Computed values

According to HSE06, AgCSO3F3 (space group R-3) has a calculated band-gap energy of 4.72 eV. According to r2SCAN, Ti3Si2 (space group No. 127) has a calculated band-gap energy of 0.00 eV. According to HSE06, ZnZrN2 (space group No. 33) has a calculated band-gap energy of 3.71 eV. According to HSE06, Ba3Fe3NbSi2O14 (space group No. 150) has a calculated band-gap energy of 4.06 eV. According to r2SCAN, Sc12Ni5Al (space group No. 71) has a calculated band-gap energy of 0.00 eV. According to HSEsol, In31SbTe32S16 (space group No. 8) has a calculated band-gap energy of 1.37 eV. According to G0W0 with spin-orbit coupling, ZnInGaTe4 (space group No. 82) has a calculated band-gap energy of 1.78 eV. According to G0W0 with spin-orbit coupling, Bi6MoO12 (space group No. 148) has a calculated band-gap energy of 2.67 eV. According to r2SCAN, ThMn3Al2 (space group No. 65) has a calculated band-gap energy of 0.00 eV. At the r2SCAN level, FeCo2Sn3 (space group No. 51) shows a calculated band-gap energy of 0.00 eV. At the HSE06 level, GaAl7N8 (space group No. 8) shows a calculated band-gap energy of 5.24 eV. According to DD-r2SCANH with spin-orbit coupling, NaI3O8 (space group No. 81) has a calculated band-gap energy of 5.69 eV.